According to PBEsol on HSE06 geometries, Ga on Al's site next to Mg on Al's site in α-Al2O3 (R-3c) (charge +2, spin 3/2, about C1 symmetry, nucleus: Ga with 6 O at 1.87 to 2.08 Å, part of the defect, 4.92 Å from the atom with the most spin) has a net unpaired spin inside the atomic Voronoi polyhedron of 0.002 electrons.